copper(I) tetrabromoaluminate (CuAlBr$_4$) (space group P$\bar{4}$2c); r2SCAN, of the electrons alone; refractive index: 1.832; birefringence: 0.045
RbB$_2$F$_7$ (space group C2); r2SCAN, of the electrons alone, at long wavelengths; refractive index: 1.298; birefringence: 0.015